1. ZrS2Br2, neutral S vacancy (site 1 of 2) in a sheet, 30-atom cell: HSE06 (remark: doubtful) IP 6.9 eV
2. (100) RbNaS surface (space group P4/nmm, #129), t_film = 4.7 Å: PBEsol IP 2.6 eV
3. (100) Na2LiPSe4 surface (space group I-4, #82), t_film = 14.2 Å: r2SCAN IP 5.8 eV
4. (110) ordered Ga0.5In0.5As surface (space group Pmc2_1, #26), t_film = 10.7 Å: LAK IP 5.1 eV
5. (100) CsKS surface (space group P4/nmm, #129), t_film = 10.1 Å: MVS IP 3.0 eV
6. Sb2SeTe2 (space group P2/m), sheet, 1 layer: rVV10 IP 5.4 eV
7. (010) MgPb2SSe2 surface (space group Imm2, #44), t_film = 8.8 Å: LDA IP 4.6 eV
8. (100) Ca2Hf3O8 surface (space group C2/m, #12), t_film = 5.2 Å: PBEsol IP 4.3 eV
9. YMoN3 (space group Pmc21), (110) surface, 12.1 Å film: r2SCAN+D3(BJ) IP 6.1 eV
10. (100) tetragonal double perovskite Cs2AgAuCl6 surface, t_film = 7.2 Å: HSE06 IP 7.1 eV
11. CoTeI (space group P2_1/m, #11), 2D sheet, 2-layer stack: SCAN IP 5.1 eV
12. (11-20) Mg2Zn3Se4Te surface (space group R3m, #160), t_film = 4.1 Å: WC IP 5.8 eV
13. (100) InAl2Sb3 surface (space group C2, #5), t_film = 6.7 Å: HSE12 IP 5.3 eV
14. (110) NaSrAs surface (space group F-43m, #216), t_film = 7.6 Å: rVV10 IP 3.8 eV
15. (100) Cs2SrPb2Se4 surface (space group C2/m, #12), t_film = 8.3 Å: r2SCAN+rVV10 IP 4.5 eV
16. MgO (magnesium oxide) (space group P6_3mc, #186), (11-20) face, t_film = 6.5 Å: SCAN IP 5.9 eV [experiment: MgO (Fm-3m): ionisation energy = 6.7 eV (MIES)]
17. BiSBr (space group P21/m), sheet, 5 layers: TASK IP 6.8 eV
18. Na5InO4 (space group Pmmn), (010) surface, 7.6 Å film: PBEsol IP 3.6 eV
19. ScBiTe3, sheet: LDA (remark: doubtful) IP 6.0 eV
20. HfSn2Se6, 2D sheet: LDA IP 6.4 eV
21. AlSe (aluminum monoselenide) (space group P6_3mc, #186), 2D sheet, 4-layer stack: rev-vdW-DF2 IP 5.5 eV
22. CuSbS2 (copper antimony disulfide) (space group C2/c, #15), (110) face, t_film = 14.7 Å: PBEsol IP 4.7 eV [experiment: CuSbS2 (Pnma): ionisation energy = 4.98 eV (surface cleaned in vacuo, no thermal treatment, Sb- and S-rich surface, XPS)]
23. Ruddlesden-Popper Ba2SnO4 (space group I4/mmm), (100) surface, 8.3 Å film: PBEsol IP 4.2 eV
24. (010) CsLiCdO2 surface (space group P-1, #2), t_film = 16.9 Å: r2SCAN+D4 IP 3.8 eV
25. In2Te3 (space group R-3c), (10-11) surface, 9.2 Å film: HSE06 IP 5.8 eV
26. (100) In3P2As surface (space group Pmn2_1, #31), t_film = 6.3 Å: PBEsol IP 5.1 eV
27. MgCd2Se3 (space group P-3m1), (11-20) surface, 7.9 Å film: PBEsol IP 5.0 eV
28. CsO (space group Cmce), (110) surface, 8.0 Å film: r2SCAN IP 2.0 eV
29. (001) BaTeSe2 surface (space group C2/c, #15), t_film = 3.6 Å: HSE12 IP 5.2 eV
30. Ge3N4 (germanium nitride), film, in (0001) orientation,, approximately 8 Å thick, with As on the outermost N sites: HSEsol IP 6.4 eV
31. (111) Sr2RuH6 surface (space group Fm-3m, #225), t_film = 13.0 Å: HSE06 IP 4.1 eV
32. NaAlP2Se6, As substituting for P in a sheet, 25% As: r2SCAN+rVV10 IP 6.4 eV